First-principles data

VW8(110) surface (#139), 19.9 Å film / r²SCAN+rVV10 / surface energy: 3.86 J/m²
CsLiTiF6(11-20) surface (#149), 5.3 Å film / HSE06 / surface energy: 0.18 J/m²
PbN3Br (Pnma), (010) surface, 6.3 Å film / PET-MAD-S 1.6 (machine-learned potential) / surface energy: 0.26 J/m²
Fr2RbSb(0001) surface (#194), 18.0 Å film / PBEsol / surface energy: 0.12 J/m²
YZn2Ga2(100) surface (#139), 6.1 Å film / SevenNet-0 (machine-learned potential) (remark: doubtful: the cells may differ in a second way, such as a distortion that only some of them made, so their differences needn't come from the stated change) / surface energy: 0.85 J/m²
TiNiGe(010) surface (#62), 7.4 Å film / r²SCAN / surface energy: 2.35 J/m²
Nb2NiAs (P21/m), (010) surface, 5.4 Å film / PBEsol / surface energy: 2.44 J/m²
Ca3Zn(010) surface (#62), 5.0 Å film / r²SCAN / surface energy: 0.56 J/m²